Li2TiWO6 (R3, rhombohedral), -1.5% uniaxial strain parallel to [0001] / PET-OMAD-S (machine-learned potential) / mean atomic volume 9.9 A^3/atom
tetragonal perovskite BaTiO3, +3% biaxial strain in (110), no Poisson relaxation / GW (G0W0@PBE) / calculated lowest direct band-gap energy E_dir 3.736 eV [experimental value: unstrained BaTiO3 (tetragonal, P4mm): smallest direct gap 3.05 eV (single crystal, 298 K, from k^2 extrapolation, optical absorption edge)]
Si5Ge7 (Cm, monoclinic), at 1 GPa / PBEsol / mean atomic volume 21.4 A^3/atom
TaTiPd2Si4 (Pm, monoclinic), at 10 GPa / r2SCAN / mean density of states in a window of roughly ±0.2 eV centred on EF 0.364 states/eV per atom
Al (Im-3m, cubic) / PBEsol+D3(BJ) / mean density of states in a window of roughly ±0.2 eV centred on EF 0.406 states/eV per atom / energy difference ΔE with respect to the P63/mmc phase 89.49 meV atom⁻¹
Ca2CoO2Cl2 (I4/mmm, tetragonal) / PBEsol / enthalpy of formation -2.10 eV/atom
Cs3ZnCl5 (I4/mcm) / HSE06@PBE / calculated bandgap 5.86 eV
YScInN3 (P3m1, trigonal) / LDA / conduction-band effective mass 0.46 m_0
zinc-blende SiC / PBE0@PBE / calculated lowest direct band-gap energy E_dir 6.442 eV [experimental value: smallest direct gap 6.0 eV (cubic, 300 K)]
Sc3In3GaN7 (R3m, rhombohedral), biaxially strained by +1.5% in the (0001) plane / PBEsol / harmonic mean of the directional hole effective masses 0.470 m_0 / energy difference ΔE with respect to the unstrained lattice 6.764 meV atom⁻¹ / direction-averaged in-plane stress σip (positive for tension) 6.333 GPa
Ga8Te3Se3S2 (Pm) / PBE+D3 / conduction-band effective mass 0.14 m_0
HfZrNO (R3m, rhombohedral) / MACE-MPA-0 (machine-learned potential) / GH 70.24 GPa / aggregate Young's modulus Y (VRH) 190.3 GPa / C11 310.7 GPa / C12 171.3 GPa / C13 165.8 GPa / C33 342.5 GPa